Formula  Method  Remark  Result
C2/c Ta2O5(100) on Cmce BaSiN2(010)  r²SCAN+rVV10  -  work of separation 0.638 J/m²; shortest distance across 2.97 Å; interface dipole 2.26 eV
Cmc21 Ag5SbS4(010) on F-43m AlP(110)  r²SCAN+rVV10  -  work of separation 1.03 J/m²; shortest distance across 2.30 Å; interface dipole 0.481 eV
I-42d CuInSe2(110) on I-42d MgGeAs2(110)  r²SCAN+rVV10  -  work of separation 1.33 J/m²; shortest distance across 2.35 Å; interface dipole 0.133 eV
monolayer α-In2Se3 (octahedral In down) on Sb(0001)  r²SCAN+rVV10 with HSE06 band edges  this method failed a lab check: a barrier's change between two contacts, against spectra  electron barrier -0.432 eV; hole barrier 1.97 eV
hexagonal Ti(0001) deposited on tetragonal BaCu2O2(100)  r²SCAN+rVV10  -  shortest distance across 1.91 Å; interface dipole 2.58 eV
β-(Al0.25Ga0.75)2O3–β-(Al0.75Ga0.25)2O3 heterointerface, coherently strained to (001)-oriented β-Al1.25Ga0.75O3  a dielectric-dependent hybrid + SOC  this method failed a lab check: barrier for holes  hole barrier from the first layer into the second 0.253 eV
cubic GaSb(110)/tetragonal ZrO2(100) junction, lattice match 3  r²SCAN+rVV10 with HSE06 band edges  -  valence offset (film less substrate) 3.91 eV; conduction offset (film less substrate) -1.17 eV
Fm-3m Ag(100) on F-43m CdS(100), fit 2  r²SCAN+rVV10  this method failed a lab check: work of separation  work of separation 0.964 J/m²
cubic ZnGa2O4(111) deposited on trigonal Mg3Nb6O11(0001)  r²SCAN+rVV10  -  work of separation 3.80 J/m²; shortest distance across 1.93 Å; interface dipole 0.152 eV
Fm-3m CaS(100) on F-43m TiCoSb(110)  r²SCAN+rVV10 with HSE06 band edges  -  valence offset (film less substrate) -2.01 eV; conduction offset (film less substrate) -0.0159 eV
CdS–ZnMgSe (Zn fraction 0.125) heterointerface, coherently strained to (001)-oriented InP  HSE06 + SOC  -  electron barrier from the first layer into the second 1.08 eV; hole barrier from the first layer into the second 0.126 eV; computed first layer's gap 2.09 eV; computed second layer's gap 3.30 eV
C2/m TiO(001) on Pcca BiGaO3(001)  r²SCAN+rVV10  -  shortest distance across 1.85 Å; interface dipole -1.21 eV
MoTi on Al2O3  r²SCAN  a learned potential made the glass; this method failed a lab check: effective work function on HfO₂  effective work function 3.81 eV
cubic TiCoSb(100)/tetragonal Pb2ZrTiO6(110) [perovskite (100)] junction  r²SCAN+rVV10 with HSE06 band edges  -  valence offset (film less substrate) 2.18 eV
1L-GaSe/1L-BiBrTe  HSE06 with r²SCAN's spin-orbit shift  -  computed lower sheet's gap 1.41 eV; computed upper sheet's gap 2.98 eV
Pbcm TlF(100) on Cc Cu2SiS3(010)  r²SCAN+rVV10  -  work of separation 0.205 J/m²; shortest distance across 3.42 Å; interface dipole 0.0864 eV